Task: estimate the AM05 result for AlB₃N₃P [Amm2].
Answer: theoretical energy gap 0.00 eV

Task: estimate the DFT-HSE06 result for wurtzite-stannite Cu₂GeSe₄Zn (on the lattice of Cu2ZnSiSe4).
Answer: theoretical energy gap 1.08 eV
Measurements on unstrained Cu2GeSe4Zn (phase not stated) find a band gap of 1.63 eV (direct).

Q: What does AM05 give for Ir₂Mn [C2/m] (remark: not the ground state; doubtful)?
A: The theoretical energy gap is 0.00 eV.

Q: What does DD-r2SCANH give for C₁₄H₁₄Cl₂N₂O₄Pt [C2/c] (at 1.5 GPa)?
A: The theoretical energy gap is 4.77 eV.

Task: estimate the HSE06+D3 result for PF3 [Ama2].
Answer: theoretical energy gap 7.28 eV

Task: estimate the DFT-HSE06 result for Na3TeF [Pm-3m] (+1.5% biaxial strain in the (001) plane, other dimensions held).
Answer: theoretical energy gap 2.92 eV

Q: What does DFT-HSE06 give for Al₂BiSb [P-4m2]?
A: The theoretical energy gap is 1.15 eV.

Q: What does r2SCAN+D3(BJ) give for Ruddlesden–Popper O₇Ru₂Sr₃ [I4/mmm] (+2% biaxial strain in the (110) plane, other dimensions held)?
A: The theoretical energy gap is 0.00 eV.